First-principles data

When CH2OH* → CHOH* + H* on Co/Si-terminated CoSi2(110) is calculated with rev-vdW-DF2, the C-H distance in the transition state (breaking bond) is 1.58 Å, the magnitude of the transition state's imaginary frequency (rigid slab) is 700 cm-1, the net Bader charge on the adsorbate in the transition state is -0.78 e and the zero-point correction to the forward barrier is -0.15 eV.
When the reaction Ni(Me-amd)2* → Ni(CH3NC(CH2)NCH3)(Me-amd)* + H* on Si-terminated NiSi2(111) (Me-amd: N,N'-dimethylacetamidinate) is calculated with rev-vdW-DF2, the C-H distance in the transition state (breaking bond) is 1.52 Å, the magnitude of the transition state's imaginary frequency (rigid slab) is 998 cm-1, the net Bader charge on the adsorbate in the transition state is -1.89 e and the zero-point correction to the forward barrier is -0.17 eV.
We ran rev-vdW-DF2 on the reaction Rh(acac)(cod)* → Rh(CH3C(O)CHC(CH2)O)(cod)* + H* on Rh(111) precovered with 0.6 acac per nm² (1.57 nm² cell, acac: acetylacetonate, cod: 1,5-cyclooctadiene) and found that its C-H distance in the transition state (breaking bond) is 1.40 Å, its magnitude of the transition state's imaginary frequency (rigid slab) is 716 cm-1, its net Bader charge on the adsorbate in the transition state is -0.29 e and its zero-point correction to the forward barrier is -0.15 eV.
We ran rev-vdW-DF2 on CH3CH2OH(ads) → CH3CHOH(ads) + H(ads) on the Ru(0001) surface and found that its C-H distance in the transition state (breaking bond) is 1.52 Å, its magnitude of the transition state's imaginary frequency (rigid slab) is 915 cm-1, its net Bader charge on the adsorbate in the transition state is -0.11 e and its zero-point correction to the forward barrier is -0.16 eV.
When the reaction CH3CH2OH* → CH2CH2OH* + H* on Ni(111) is calculated with rev-vdW-DF2, the C-H distance in the transition state (breaking bond) is 1.54 Å, the magnitude of the transition state's imaginary frequency (rigid slab) is 912 cm-1, the net Bader charge on the adsorbate in the transition state is -0.12 e and the zero-point correction to the forward barrier is -0.16 eV.
When the formation of Cp_ads and H_ads from CpH_ads on the Co/Si-terminated CoSi(100) slab is calculated with rev-vdW-DF2, the C-H distance in the transition state (breaking bond) is 1.67 Å, the magnitude of the transition state's imaginary frequency (rigid slab) is 574 cm-1, the net Bader charge on the adsorbate in the transition state is -0.68 e and the zero-point correction to the forward barrier is -0.16 eV.
When C2H4(ads) → CH2CH(ads) + H(ads) on the Ir(211) surface is calculated with rev-vdW-DF2, the C-H distance in the transition state (breaking bond) is 1.53 Å, the magnitude of the transition state's imaginary frequency (rigid slab) is 781 cm-1, the net Bader charge on the adsorbate in the transition state is -0.13 e and the zero-point correction to the forward barrier is -0.11 eV.
We ran rev-vdW-DF2 on the reaction HCO* → CO* + H* on Al/Rh-terminated RhAl(110) and found that its C-H distance in the transition state (breaking bond) is 1.33 Å, its magnitude of the transition state's imaginary frequency (rigid slab) is 252 cm-1, its net Bader charge on the adsorbate in the transition state is -0.62 e and its zero-point correction to the forward barrier is -0.14 eV.
When the reaction Co(EtCp)2* → Co(cyclo[C(CHCH3)CHCHCHCH])(EtCp)* + H* on Al/Co-terminated CoAl(110) precovered with 1.9 CH3CH(CH2)CH3 per nm² (1.6 nm² of surface per periodic cell) is calculated with rev-vdW-DF2 (remark: the program warned about an electronic state), the C-H distance in the transition state (breaking bond) is 1.55 Å, the magnitude of the transition state's imaginary frequency (rigid slab) is 972 cm-1, the net Bader charge on the adsorbate in the transition state is -0.45 e and the zero-point correction to the forward barrier is -0.15 eV.
We ran rev-vdW-DF2 on bond cleavage in adsorbed HCN yielding CN* + H* on the Mo/Si termination of tetragonal MoSi2(110) (remark: a much lower path may exist) and found that its C-H distance in the transition state (breaking bond) is 1.61 Å, its magnitude of the transition state's imaginary frequency (rigid slab) is 712 cm-1, its net Bader charge on the adsorbate in the transition state is -1.21 e and its zero-point correction to the forward barrier is -0.18 eV.
We ran rev-vdW-DF2 on hydrogen transfer from adsorbed CH3CH2CH2 to the Si-terminated TiSi(210) surface (b < c < a setting) to form adsorbed CH3CH2CH (remark: the barrier may be too low, as DFT didn't follow the whole path) and found that its C-H distance in the transition state (breaking bond) is 1.62 Å, its magnitude of the transition state's imaginary frequency (rigid slab) is 605 cm-1, its net Bader charge on the adsorbate in the transition state is -1.28 e and its zero-point correction to the forward barrier is -0.15 eV.
We ran rev-vdW-DF2 on the reaction cyclo[C(CHCH)CHCHCHCHCH]* + O* → cyclo[C(CHCH)CCHCHCHCH]* + OH* on Mo(321) (remark: the barrier may be too low, as DFT didn't follow the whole path) and found that its C-H distance in the transition state (breaking bond) is 1.71 Å, its H-O distance in the transition state (forming bond) is 1.08 Å, its magnitude of the transition state's imaginary frequency (rigid slab) is 301 cm-1, its net Bader charge on the adsorbate in the transition state is -2.73 e and its zero-point correction to the forward barrier is -0.12 eV.
When HCN* → CN* + H* on Hf/N-terminated HfN(100) is calculated with rev-vdW-DF2, the C-H distance in the transition state (breaking bond) is 1.39 Å, the magnitude of the transition state's imaginary frequency (rigid slab) is 553 cm-1, the net Bader charge on the adsorbate in the transition state is -1.16 e and the zero-point correction to the forward barrier is -0.16 eV.
We ran rev-vdW-DF2 on CH3C(CH)NC(CH3)NC(CH2)CH2* + O* → CH3C(C)NC(CH3)NC(CH2)CH2* + OH* on Cu(111) and found that its C-H distance in the transition state (breaking bond) is 1.46 Å, its H-O distance in the transition state (forming bond) is 1.25 Å, its magnitude of the transition state's imaginary frequency (rigid slab) is 1630 cm-1, its net Bader charge on the adsorbate in the transition state is -1.77 e and its zero-point correction to the forward barrier is -0.17 eV.
When scission of CH3NCH2* into CH3NCH* and H* on the (011) face of IrSi terminated by Si (axes b < a < c) is calculated with rev-vdW-DF2, the C-H distance in the transition state (breaking bond) is 1.57 Å, the magnitude of the transition state's imaginary frequency (rigid slab) is 605 cm-1, the net Bader charge on the adsorbate in the transition state is -0.67 e and the zero-point correction to the forward barrier is -0.12 eV.
When cyclo[CH(CH2CH3)CH2CH2CH2CH2]_ads → cyclo[C(CH2CH3)CH2CH2CH2CH2]_ads + H_ads at the cobalt (0001) surface is calculated with rev-vdW-DF2, the C-H distance in the transition state (breaking bond) is 1.67 Å, the magnitude of the transition state's imaginary frequency (rigid slab) is 870 cm-1, the net Bader charge on the adsorbate in the transition state is -0.26 e and the zero-point correction to the forward barrier is -0.18 eV.
We ran rev-vdW-DF2 on CH3N(C)CH2CH2N(CH3)CH3* → CH3N(C)CH2CH2N(CH2)CH3* + H* on Al/Ni-terminated NiAl(110) and found that its C-H distance in the transition state (breaking bond) is 1.52 Å, its magnitude of the transition state's imaginary frequency (rigid slab) is 1035 cm-1, its net Bader charge on the adsorbate in the transition state is -1.34 e and its zero-point correction to the forward barrier is -0.17 eV.
When HN(CH3)2(ads) → CH3NHCH2(ads) + H(ads) on the W(110) surface is calculated with rev-vdW-DF2, the C-H distance in the transition state (breaking bond) is 1.46 Å, the magnitude of the transition state's imaginary frequency (rigid slab) is 1059 cm-1, the net Bader charge on the adsorbate in the transition state is -0.29 e and the zero-point correction to the forward barrier is -0.16 eV.
When the step from cyclo[C(CH2)CCHCHCH]* and O* (initial state) to cyclo[C(CH)CCHCHCH]* and OH* (final state) on the Pt(111) facet is calculated with rev-vdW-DF2, the C-H distance in the transition state (breaking bond) is 1.35 Å, the H-O distance in the transition state (forming bond) is 1.28 Å, the magnitude of the transition state's imaginary frequency (rigid slab) is 1410 cm-1, the net Bader charge on the adsorbate in the transition state is -0.62 e and the zero-point correction to the forward barrier is -0.15 eV.
When C2H2* → CHC* + H* on N/Ti-terminated TiN(100) is calculated with rev-vdW-DF2, the C-H distance in the transition state (breaking bond) is 1.36 Å, the magnitude of the transition state's imaginary frequency (rigid slab) is 1060 cm-1, the net Bader charge on the adsorbate in the transition state is -0.22 e and the zero-point correction to the forward barrier is -0.18 eV.
When the reaction C2H2* → CHC* + H* on Si-terminated PtSi(011) (axes b < a < c) is calculated with rev-vdW-DF2, the C-H distance in the transition state (breaking bond) is 1.37 Å, the magnitude of the transition state's imaginary frequency (rigid slab) is 915 cm-1, the net Bader charge on the adsorbate in the transition state is -0.65 e and the zero-point correction to the forward barrier is -0.22 eV.
We ran rev-vdW-DF2 on cyclo[C(CHCH3)CHCHCHCH]* ⟶ cyclo[C(CHCH2)CHCHCHCH]* + H* on RuAl(100) with Al termination and found that its C-H distance in the transition state (breaking bond) is 1.92 Å, its magnitude of the transition state's imaginary frequency (rigid slab) is 384 cm-1, its net Bader charge on the adsorbate in the transition state is -1.61 e and its zero-point correction to the forward barrier is -0.15 eV.